Task: estimate the MVS result for tetragonal MnPd in P4/mmm.
Answer: near-Fermi-level density of states (DOS, window half-width ≈ 0.4 eV) 0.342 states/eV per atom and maximum spin magnetic moment on a single atom 4.112 μB
Measurements on MnPd (CuAuI type, P4/mmm) find an ordered moment of 4.4 μB (for Mn, 298 K, neutron diffraction).

Q: What does DFT-r2SCAN give for MgCdSc3Ag in I4/mmm (+2% biaxial strain in the (110) plane, other dimensions held)?
A: The near-Fermi-level density of states (DOS, window half-width ≈ 0.4 eV) is 0.895 states/eV per atom, the E(ε) − E(0) is 7.928 meV per atom and the average of the two in-plane principal stresses (tension taken as positive) is 2.789 GPa.

Q: What does optB88-vdW give for trigonal Pb4Sn5Si3 in P3m1 (at 0.5 GPa)?
A: The near-Fermi-level density of states (DOS, window half-width ≈ 0.4 eV) is 0.225 states/eV per atom.

Q: What does DFT (LDA) give for hexagonal CuPt3CaB in P6/mmm?
A: The near-Fermi-level density of states (DOS, window half-width ≈ 0.4 eV) is 0.267 states/eV per atom.

Task: estimate the DFT (LDA) result for orthorhombic Ga5In3N5As3 in Pmm2.
Answer: near-Fermi-level density of states (DOS, window half-width ≈ 0.4 eV) 0.111 states/eV per atom

Task: estimate the DFT (LDA) result for orthorhombic ZrHfCd2N4 in Cmmm.
Answer: near-Fermi-level density of states (DOS, window half-width ≈ 0.4 eV) 0.236 states/eV per atom

Task: estimate the r²SCAN-L result for CaAg2Se4 in I41/a (at 1 GPa).
Answer: near-Fermi-level density of states (DOS, window half-width ≈ 0.4 eV) 0.354 states/eV per atom

Task: estimate the DFT-PBEsol result for orthorhombic BiPd6Pb in Amm2.
Answer: near-Fermi-level density of states (DOS, window half-width ≈ 0.4 eV) 0.443 states/eV per atom and relative energy vs. P4/mmm ordering -0.205 meV per atom

Q: What does DFT-PBEsol give for tetragonal RuTiSr2O6 in I4/mmm?
A: The near-Fermi-level density of states (DOS, window half-width ≈ 0.4 eV) is 0.302 states/eV per atom, the spin polarization around the Fermi energy is -37.69 % and the maximum spin magnetic moment on a single atom is 1.135 μB.

Q: What does r²SCAN+rVV10 give for orthorhombic Fe2AgSbTe4 in Ama2 (remark: not the ground state)?
A: The near-Fermi-level density of states (DOS, window half-width ≈ 0.4 eV) is 0.466 states/eV per atom, the spin polarization around the Fermi energy is -52.12 % and the maximum spin magnetic moment on a single atom is 3.440 μB.

Task: estimate the WC result for orthorhombic Ni2RhCr in F222.
Answer: near-Fermi-level density of states (DOS, window half-width ≈ 0.4 eV) 1.291 states/eV per atom and maximum spin magnetic moment on a single atom 1.532 μB

Q: What does AM05 give for wurtz-kesterite FeAg2SiS4 (up-down-up-down spin configuration)?
A: The near-Fermi-level density of states (DOS, window half-width ≈ 0.4 eV) is 0.354 states/eV per atom, the maximum spin magnetic moment on a single atom is 3.218 μB and the ΔE vs. the FM-start solution is -4.401 meV per Fe atom.

Task: estimate the r²SCAN+SOC result for YZnAl in P63/mmc.
Answer: near-Fermi-level density of states (DOS, window half-width ≈ 0.4 eV) 0.523 states/eV per atom

Q: What does DFT-HSE06 give for orthorhombic Ga4Pd4La3 in Immm (keeping the La3Pd4Si4 lattice)?
A: The near-Fermi-level density of states (DOS, window half-width ≈ 0.4 eV) is 0.597 states/eV per atom.

Task: estimate the r²SCAN+rVV10 result for orthorhombic Ni2Li in Pnma (keeping the MgNi2 lattice).
Answer: near-Fermi-level density of states (DOS, window half-width ≈ 0.4 eV) 0.945 states/eV per atom, spin polarization around the Fermi energy -70.48 % and maximum spin magnetic moment on a single atom 0.654 μB

Task: estimate the DFT-r2SCAN result for trigonal Ti6O in P-31c ((0001) plane strained biaxially by +1%).
Answer: near-Fermi-level density of states (DOS, window half-width ≈ 0.4 eV) 0.760 states/eV per atom, E(ε) − E(0) 2.609 meV per atom and average of the two in-plane principal stresses (tension taken as positive) 2.868 GPa

Task: estimate the HSE12s result for tetragonal Pd9Fe2Hf in P4/mmm ((110) plane strained biaxially by +1%).
Answer: near-Fermi-level density of states (DOS, window half-width ≈ 0.4 eV) 0.301 states/eV per atom, spin polarization around the Fermi energy -19.06 % and maximum spin magnetic moment on a single atom 4.083 μB

Q: What does DFT-PBEsol give for trigonal Si3GeSn2 in P3m1 ((0001) plane strained biaxially by -2%)?
A: The near-Fermi-level density of states (DOS, window half-width ≈ 0.4 eV) is 0.191 states/eV per atom, the E(ε) − E(0) is 9.562 meV per atom and the average of the two in-plane principal stresses (tension taken as positive) is -3.018 GPa.

Q: What does GAM give for tetragonal In8CoZr2 in P4/mmm?
A: The near-Fermi-level density of states (DOS, window half-width ≈ 0.4 eV) is 0.501 states/eV per atom.

Task: estimate the AM05 result for trigonal Al3Cu5Pt4 in P3m1.
Answer: near-Fermi-level density of states (DOS, window half-width ≈ 0.4 eV) 0.334 states/eV per atom

Q: What does DFT-PBEsol give for orthorhombic Cr2CN in Pmmn?
A: The near-Fermi-level density of states (DOS, window half-width ≈ 0.4 eV) is 0.498 states/eV per atom and the relative energy vs. P-6m2 ordering is 8.839 meV per atom.

Q: What does DFT-r2SCAN give for orthorhombic NbZrSi4C6 in Pmm2?
A: The near-Fermi-level density of states (DOS, window half-width ≈ 0.4 eV) is 0.172 states/eV per atom.

Task: estimate the rVV10 result for monoclinic Lu2Br5 in P2_1/m (-3% [010] uniaxial strain) (remark: doubtful: the average over energy may be far from the value at the Fermi level itself, and can even change the other way).
Answer: near-Fermi-level density of states (DOS, window half-width ≈ 0.4 eV) 0.362 states/eV per atom

Task: estimate the DFT-r2SCAN result for monoclinic ReTa4Te10 in Cm.
Answer: near-Fermi-level density of states (DOS, window half-width ≈ 0.4 eV) 0.466 states/eV per atom

Task: estimate the DFT-r2SCAN result for FeRhO4 in I41md.
Answer: near-Fermi-level density of states (DOS, window half-width ≈ 0.4 eV) 0.375 states/eV per atom, spin polarization around the Fermi energy -6.79 % and maximum spin magnetic moment on a single atom 1.608 μB

Q: What does DFT-PBEsol give for orthorhombic SnAuZr in Pnma (keeping the ZrCuSn lattice)?
A: The near-Fermi-level density of states (DOS, window half-width ≈ 0.4 eV) is 0.406 states/eV per atom.

Task: estimate the DFT (LDA) result for trigonal Pt2Sn3Se10 in P-3m1 ((0001) plane strained biaxially by +2%).
Answer: near-Fermi-level density of states (DOS, window half-width ≈ 0.4 eV) 0.172 states/eV per atom

Task: estimate the AM05 result for Fe4Ir8In3Ga in Pm-3m (on the lattice of Fe4Co8In3Ga).
Answer: near-Fermi-level density of states (DOS, window half-width ≈ 0.4 eV) 0.815 states/eV per atom, spin polarization around the Fermi energy -54.95 % and maximum spin magnetic moment on a single atom 2.928 μB

Task: estimate the DFT-PBEsol result for MgPd2Zn in P4/mmm (P4/mmm order with 67% unlike pairs) (remark: doubtful: the k-mesh, or the interpolation on it, may be too coarse).
Answer: near-Fermi-level density of states (DOS, window half-width ≈ 0.4 eV) 0.244 states/eV per atom and relative energy vs. Fm-3m ordering -11.78 meV per atom

Task: estimate the AM05 result for TiVO4 in I41md (+2% uniaxial strain along [100], other dimensions held).
Answer: near-Fermi-level density of states (DOS, window half-width ≈ 0.4 eV) 0.333 states/eV per atom, spin polarization around the Fermi energy 81.53 % and maximum spin magnetic moment on a single atom 1.040 μB

Q: What does DFT-r2SCAN give for Pt10PbGe in Pmmm?
A: The near-Fermi-level density of states (DOS, window half-width ≈ 0.4 eV) is 0.773 states/eV per atom, the modulus of rigidity (Hill average) is 40.46 GPa, the polycrystalline Young's modulus (Hill) is 114.5 GPa, the Hill-averaged Poisson ratio is 0.415, the isotropic aggregate VP is 3.777 km/s and the transverse wave speed cT in a polycrystalline solid is 1.442 km/s.

Task: estimate the DFT (LDA) result for ZrSn3Se8 in Cm (on the lattice of ZrSn3S8).
Answer: near-Fermi-level density of states (DOS, window half-width ≈ 0.4 eV) 0.245 states/eV per atom